First-principles data

crystal & symmetry & system & method & remark & highest-frequency Γ mode without LO–TO splitting [cm-1] \\
\hline
Hf2SnS2Se4 & P3m1 & - & rVV10 & without LO-TO splitting & 307 \\
chalcopyrite CuBSe2 & I-42d & -4.5% biaxial strain in the (100) plane, other dimensions held & PET-OMat-S (machine-learned potential) & without LO-TO splitting & 636 \\
Ga3PSb2 & P3m1 & - & GGA-PBEsol & without LO-TO splitting & 349 \\
Zr3SSe5 & P3m1 & at 4 GPa & PET-OMAD-S+D3(BJ) (machine-learned potential) & without LO-TO splitting & 346 \\
MoVAl6 & P4/mmm & - & GGA-PBEsol & without LO-TO splitting & 389 \\
Be2CuGaSe4 & I-42m & - & r²SCAN & without LO-TO splitting & 508 \\
Nb2Ta & C2/m & +0.5% uniaxial strain along [100] & HSE & without LO-TO splitting & 192 \\
BeSiSb2 & I-42d & - & GGA-PBEsol & without LO-TO splitting & 509 \\
Fe3Ge & Pm-3m & +1.6% biaxial strain in the (001) plane, other dimensions held & HSE & without LO-TO splitting & 279 \\
TiRh2Al3 & P4/mmm & - & HISS & without LO-TO splitting & 401 \\
MoAl4 & R-3m & - & MACE-MPA-0 (machine-learned potential) & without LO-TO splitting & 264 \\
MgCd3Hg2Se6 & P3m1 & - & PET-OMAD-S (machine-learned potential) & without LO-TO splitting & 283 \\